Computed values

According to MS0, GaIn3Te2S2 [Pm] has a hole mass (harmonic mean over directions) of 0.705 m_e.

At the rev-vdW-DF2 level, indium aluminum gallium selenide (In2AlGaSe6) [R3m] (1 + 1 superlattice) shows a hole mass (harmonic mean over directions) of 0.691 m_e.

According to r²SCAN, A-type Lu2O3 [P-3m1] has a hole mass (harmonic mean over directions) of 0.940 m_e.

At the PBEsol level, stannite CdCu2GeS4 shows a hole mass (harmonic mean over directions) of 0.211 m_e.

According to LDA, ordered Si0.5Ge0.5S2 [P-3m1] (1 + 1 superlattice) has a hole mass (harmonic mean over directions) of 0.488 m_e, a shear modulus (Hill average) of 32.15 GPa, a Young's modulus (Hill average) of 78.48 GPa, an elastic constant C11 of 193.1 GPa, an elastic constant C12 of 47.10 GPa and an elastic constant C13 of 12.65 GPa.

At the HSE06 level, tin selenide (SnSe2) [I-42d] shows a hole mass (harmonic mean over directions) of 0.565 m_e.

At the r²SCAN level, calcium magnesium selenide (CaMg2Se3) [P-3m1] shows a hole mass (harmonic mean over directions) of 0.438 m_e.

At the PBEsol level, calcium cadmium zinc selenide (Ca2CdZnSe4) [Pmm2] shows a hole mass (harmonic mean over directions) of 1.350 m_e.

At the LAK level, cesium potassium gold chloride (CsKAu2Cl8) [C2] (1 + 1 superlattice) shows a hole mass (harmonic mean over directions) of 4.878 m_e.

According to r²SCAN, davemaoite (CaSiO3) [Pm-3m] has a hole mass (harmonic mean over directions) of 0.885 m_e.

At the r²SCAN level, Y2SrSe2S2 [P2/m] (3 + 3 superlattice) shows a hole mass (harmonic mean over directions) of 0.769 m_e.

At the PBEsol level, 3R-ScAgO2 shows a hole mass (harmonic mean over directions) of 0.625 m_e.

At the r2SCAN+SOC level, gadolinium lutetium oxide (GdLuO3) [P3m1] (1 + 1 superlattice) shows a hole mass (harmonic mean over directions) of 0.998 m_e, a largest spin moment on one atom of 6.725 μB and a largest orbital moment on one atom, in size of 0.004 μB.

According to optPBE-vdW, Ga4TeSeS2 [P3m1] (3 + 3 superlattice) (remark: doubtful: the gap is so narrow that the bands may be inverted) has a hole mass (harmonic mean over directions) of 0.274 m_e.

At the LDA level, HgCdC2N4 [R-3m] (1 + 1 superlattice) (remark: doubtful) shows a hole mass (harmonic mean over directions) of 0.736 m_e.

At the PBEsol level, silver indium gallium oxide (Ag2InGaO4) [P2/c] (2 + 2 superlattice) (remark: doubtful) shows a hole mass (harmonic mean over directions) of 0.707 m_e.

At the GLLB-SC level, tin sulfide (SnS2) [I-42d] shows a hole mass (harmonic mean over directions) of 0.794 m_e.

At the TASK level, AgCuP2N4 [I-4] (1 + 1 superlattice) (remark: doubtful) shows a hole mass (harmonic mean over directions) of 5.068 m_e.

At the optB88-vdW level, magnesium mercury cadmium selenide (MgHgCd2Se4) [I-4] (1 + 1 superlattice) shows a hole mass (harmonic mean over directions) of 0.177 m_e.

At the vdW-DF2 level, SrLi2O2 [I41/amd] (remark: doubtful) shows a hole mass (harmonic mean over directions) of 1.874 m_e.

According to PBEsol, silver aluminum gallium sulfide (Ag2AlGaS4) [P2221] (2 + 2 superlattice) has a hole mass (harmonic mean over directions) of 0.513 m_e.

According to r²SCAN, beryllium aluminum gallium telluride (BeAlGaTe4) [P1] (2 + 2 superlattice) has a hole mass (harmonic mean over directions) of 0.309 m_e.

According to rev-vdW-DF2, CuAgC4N6 [C2/m] (1 + 1 superlattice) (remark: doubtful: it relaxed to a cell whose proportions differ from the given one's by over 8%) has a hole mass (harmonic mean over directions) of 1.452 m_e.

At the r²SCAN level, AuLa2LiO2S2 [P-4m2] shows a hole mass (harmonic mean over directions) of 0.679 m_e.